Computed values

According to RPBE, the (110) surface of Ca₄ZnIn₃ [P4/mmm, no. 123] (remark: on (110), nearest to Ca) has a dissociative adsorption barrier of gas-phase H₂ (RPBE) of 0.33 eV and an E_TS for H₂ dissociation in RPBE of 0.33 eV. According to RPBE, the (103) surface of YNi2Si2 [I4/mmm] (remark: on (103), next to Ni) has a dissociative adsorption barrier of gas-phase H₂ (RPBE) of 0.31 eV, a RPBE activation energy for H₂* dissociation of 0.42 eV and an E_TS for H₂ dissociation in RPBE of 0.31 eV.